{"compound": "monolayer GeS in the SnS structure", "system": "at +4% strain along the zigzag axis with the other axis held, uniform polarization reversal at fixed lattice, s is the path length over all atoms", "method": "r2SCAN+rVV10", "remark": "not checked against measurements", "ferroelectric displacement of the metal ions along armchair at s = 0.21 Å [Å]": 0.61, "ferroelectric displacement of the metal ions along armchair at s = 0.44 Å [Å]": 0.46, "ferroelectric displacement of the metal ions along armchair at s = 0.72 Å [Å]": 0.26, "ferroelectric displacement of the metal ions along armchair at s = 1.21 Å [Å]": 0.02, "ferroelectric displacement of the metal ions along armchair at s = 1.51 Å [Å]": 0.00}